First-principles data

formula, space group, system, functional, mean linear thermal expansion from 300 K to 1200 K in dynamics under a universal potential [10⁻⁶/K], "largest less least expansion among the cell's axes, from 300 K to 1200 K, in dynamics under a universal potential [10⁻⁶/K]"
SnSr3S, "Pnma, orthorhombic", temperature: 1200, PET-MAD, 15.8, 11.7